Simulation summary

GaAl3As2Sb2 (P3m1)
functional: PET-OMAD-S (machine-learned potential)
remark: without LO-TO splitting
highest-frequency Γ mode without LO–TO splitting: 348 cm⁻¹

LaCo2SiN (Cmcm)
functional: DFT-PBEsol
electronic density of states near the Fermi level (within about 0.4 eV): 0.788 states/eV per atom
spin polarization near EF: 5.68 %
Voigt–Reuss–Hill shear modulus: 83.28 GPa
Young's modulus (Voigt–Reuss–Hill average): 214.8 GPa
maximum phonon frequency at Γ (simulation cell): 731.8 cm⁻¹
highest spin moment of any atom: 0.339 Bohr magnetons

Ti6C5F (C2/m), neutral Ti vacancy (site 1 of 2), 36-atom cell
functional: DFT-r2SCAN
average outward relaxation of the first-neighbor shell around the defect: 0.086 Å
maximum change in position of a host atom: 0.111 Å

La2RuNi3Si4 (P-4m2), neutral Si-on-Ni antisite (4-fold site), 30-atom cell
functional: r2SCAN+SOC
electronic density of states near the Fermi level (within about 0.4 eV): 0.485 states/eV per atom

B4P3As (P3m1)
functional: DFT-HSE06
theoretical energy gap: 1.6 eV

orthorhombic PdIn₂ (#70), (010)-oriented surface, t_film = 4.9 Å
functional: DFT-r2SCAN
electronic density of states near the Fermi level (within about 0.2 eV): 0.544 states/eV per atom

tetragonal La₃LuO₄Bi₄S₈ (#107)
functional: mBEEF
remark: doubtful: it includes the strain energy of another functional's geometry
formation energy per atom: -1.9 eV/atom

TaRh3, (111) film, about 11 Å thick, with Co for the outermost Rh
functional: DFT-PBEsol
electronic density of states near the Fermi level (within about 0.2 eV): 1.036 states/eV per atom
spin polarization near EF: -37.66 %
highest spin moment of any atom: 1.252 Bohr magnetons

tetragonal Sc₅FeZn₄ (#123), substitutional Al on the Zn site (Al(Zn)) (next to 8 Sc and 6 Zn), on 1 of 16 sublattice sites
functional: DFT (LDA)
electronic density of states near the Fermi level (within about 0.4 eV): 0.855 states/eV per atom

tetragonal Mg₇Au₂In (#139), neutral Mg-site vacancy (V(Mg)) (2-fold site), 50-site supercell
functional: DFT-r2SCAN
remark: doubtful: a label or description may not fit the structure that was computed
average outward relaxation of the first-neighbor shell around the defect: 0.036 Å
maximum change in position of a host atom: 0.192 Å

A15 Ti₃Ir, substitutional Re on the Ti site (Re(Ti)), on 1 of 24 sublattice sites
functional: DFT-r2SCAN
substitution energy: -0.5 eV

cubic MoWMnAl (#216)
functional: DFT (LDA)
total magnetic moment per atom: 0.0 μB per atom